{"compound": "K2CsAsO4", "space_group": "I-42m, no. 121", "system": "(100) face, film 9.6 angstroms in thickness", "method": "HSE03", "electron affinity [eV]": 1.96}
{"compound": "RhCo3Mg2Ca4", "space_group": "C2, no. 5", "method": "r²SCAN", "density of states within about 0.4 eV of the Fermi energy [states/eV per atom]": 0.775, "electron spin polarization in an energy window around EF [%]": -44.72, "highest spin moment of any atom [μB]": 1.602, "E_mix (ref. Ca2MgRh2 and Ca2MgCo2, both Immm) [meV atom⁻¹]": -2.042}
{"compound": "In4AuNi", "space_group": "P4/mmm, no. 123", "system": "neutral interstitial H atom, 24-atom supercell, referenced to the pure elements", "method": "HSE", "remark": "doubtful: it includes the strain energy of another functional's geometry", "formation enthalpy [eV]": 0.38}
{"compound": "Cu3SrBa2As3", "space_group": "R32, no. 155", "method": "PET-MAD-S 1.6 (machine-learned potential)", "Hill-averaged shear modulus GH [GPa]": 35.24, "Young's modulus (Voigt–Reuss–Hill average) [GPa]": 87.57, "highest phonon frequency at q = 0 for the cell used in the calculation [1/cm]": 203.6, "E_mix (ref. SrCuAs and BaCuAs, both P-6m2) [meV atom⁻¹]": 8.182, "ν (Hill average)": 0.243, "vL (polycrystal) [km s⁻¹]": 4.195}
{"compound": "ScTaO4", "space_group": "P21/c", "system": "N substituting for O (next to 1 Sc and 2 Ta), 1 in 24", "method": "r²SCAN", "cell length a [Å]": 5.727, "b-axis length [Å]": 4.791, "c-axis length [Å]": 5.710, "avg. dopant–NN distance (3 neighbors) [Å]": 2.106, "ΔV/V (per-atom volumes) [%]": 0.590}
{"compound": "Ti4La3CaO12", "space_group": "Pm, no. 6", "method": "r²SCAN", "cell length a [Å]": 5.520, "b-axis length [Å]": 7.845, "c-axis length [Å]": 5.555}
{"compound": "CaF2-type platinum dialuminide", "system": "Co on the Pt site, 1 out of 8", "method": "vdW-DF3-opt1", "density of states within about 0.4 eV of the Fermi energy [states/eV per atom]": 0.428}
{"compound": "NiTi2O5", "space_group": "Cmcm", "system": "(001) surface, 4.9 Å film", "method": "PBEsol+DMFT", "calculated bandgap [eV]": 2.84}
{"compound": "MAX-phase GaTi2N", "system": "Mo on the Ti site, 1 out of 16", "method": "GGA-PBEsol", "density of states within about 0.4 eV of the Fermi energy [states/eV per atom]": 0.435}
{"compound": "AlCuPt2", "space_group": "P4/mmm, no. 123", "method": "MN12-SX", "density of states within about 0.4 eV of the Fermi energy [states/eV per atom]": 0.169}
{"compound": "Nb2Co3Sn", "space_group": "P63/mmc", "system": "(10-10) surface, 12.9 Å film", "method": "GGA-PBEsol", "surface formation energy [J/m²]": 2.78}
{"compound": "Mn8N", "system": "(111) film, ~8 Å thick", "method": "HSE12", "highest spin moment of any atom [μB]": 3.997}
{"compound": "ZrNa2Ge2O7", "space_group": "P-1, no. 2", "system": "S on the O site (site 4 of 7), 1 out of 14", "method": "SevenNet-l3i5 (machine-learned potential)", "substitution energy [eV]": 2.48}
{"compound": "ZnIr2Hf", "space_group": "Fm-3m, no. 225", "system": "Ga on the Zn site, 1 out of 8", "method": "r2SCAN+SOC", "remark": "doubtful", "substitution energy [eV]": -0.05}
{"compound": "PtRuHfSi2", "space_group": "I-4m2, no. 119", "system": "(100) face, film 5.9 angstroms in thickness", "method": "WC", "remark": "doubtful: it includes the strain energy of another functional's geometry", "surface formation energy [J/m²]": 2.38}
{"compound": "InSbF6", "space_group": "C2/m, no. 12", "system": "Ti on the In site, 1 out of 4", "method": "GGA-PBEsol", "remark": "doubtful: it relaxed to a cell whose proportions differ from the given one's by over 8%", "substitution energy [eV]": -3.12}
{"compound": "CuNi2Co4", "space_group": "P3m1, no. 156", "method": "SevenNet-0 (machine-learned potential)", "formation energy from the elements [eV per atom]": 0.03}
{"compound": "BiLaO4", "system": "(001) film, thickness ≈ 10 Å, indices referred to the ordered cell, Se substituted for the outermost O", "method": "HISS", "calculated bandgap [eV]": 1.33}
{"compound": "Ca2BN2Cl", "space_group": "Pnma", "system": "(001) surface, 13.4 Å film", "method": "r²SCAN", "surface formation energy [J/m²]": 1.80}
{"compound": "CoPt3", "space_group": "P-6m2", "system": "Mn substituting for Co, 1 in 9", "method": "r²SCAN", "remark": "doubtful", "total spin moment per cell [μB]": 28.98}
{"compound": "InCsBr2", "space_group": "C2/c, no. 15", "system": "(001) face, film 13.3 angstroms in thickness", "method": "HSE", "calculated bandgap [eV]": 3.20}
{"compound": "La2Ni2Ga", "space_group": "P4/mbm", "method": "r2SCAN+rVV10", "V/N [A^3/atom]": 20.8}
{"compound": "TaIrCo", "space_group": "P63/mmc", "system": "(10-10) surface, 14.6 Å film", "method": "vdW-DF-cx", "remark": "doubtful: it includes the strain energy of another functional's geometry", "surface formation energy [J/m²]": 3.03}
{"compound": "Rb5CuSb2", "space_group": "R-3m", "system": "K substituting for Rb (next to 8 Rb and 6 Sb), 1 in 20", "method": "LC-ωPBE", "calculated largest gap near EF [eV]": 5.666, "calculated energy gap between occupied and unoccupied states [eV]": 5.666}